formula & space group & theory & result \\
\hline
C$_{17}$H$_{12}$N$_{2}$O$_{3}$ & Cc & r2SCAN+rVV10 & electron m* at 18° relative to [10$\bar{1}$] 1.1 mₑ; electron effective mass at 34° from c* 1.8 mₑ; effective electron mass in the b direction 3.1 mₑ \\
Sr2TmWO6 & C2/m & r2SCAN+U & electron effective mass at 4° from the normal to the bc plane 0.68 mₑ; electron effective mass perpendicular to that direction 1.3 mₑ \\